Computed values

KZnN in I4/mmm
functional: r2SCAN+rVV10
volumetric mass density: 2.99 g/cc
energy relative to competing phases: 66 meV atom⁻¹
cohesion energy: 2.57 eV/atom

Mg4(CN2)3Cl2 in P-3m1
functional: HSE06
calculated smallest direct gap: 5.41 eV